Computed values

optB88-vdW//rev-vdW-DF2 predicts that CC(O)CHC(CF)O* → CC(O)CHC(C)O* + F*, Al/Cu-terminated η2-CuAl(001), axes b < c < a (remark: the same calculation in rev-vdW-DF2 missed its lab check; the surface itself rearranges) has an Ea from the adsorbed reactant of 0.09 eV.
r2SCAN+rVV10//rev-vdW-DF2 predicts that Cl atom transfer from adsorbed Al(C2H5)Cl2 to the Al-terminated NiAl(100) surface, leaving Al(C2H5)Cl* (remark: the same calculation in rev-vdW-DF2 missed its lab check) has an Ea from the adsorbed reactant of 0.30 eV and an energy of the activated complex relative to the reactant in the gas phase of -2.49 eV.
RPBE//rev-vdW-DF2 predicts that the decomposition of adsorbed SiH2I2 to adsorbed SiH2I and adsorbed I on silicon-terminated tetragonal MoSi2(112) with 5.6 preadsorbed iodine atoms per square nanometer (slab cell with a surface area of 1.24 nm²) (remark: the surface itself rearranges; the barrier may be far too high, as the path may not begin at the reactant's lowest pose; the layer rearranges into a higher form than its reference, and a lower one may exist; the search may have missed a lower arrangement of the layer; the reactant is unbound in this method, so this means little) has an Ea from the adsorbed reactant of 2.44 eV.
r2SCAN+rVV10//rev-vdW-DF2 gives the reaction N2H4* → 2 NH2* on Ru(0001) precovered with 2.9 tmm per nm² (1.02 nm² cell, tmm: trimethylenemethane) (remark: the same calculation in rev-vdW-DF2 missed its lab check on clean surfaces' barriers) an Ea from the adsorbed reactant of 0.45 eV, an Ea of the reverse step, with the products adsorbed apart as the reference of 2.27 eV and a ΔETS relative to the clean surface (gas-phase reference for both) of 1.06 eV.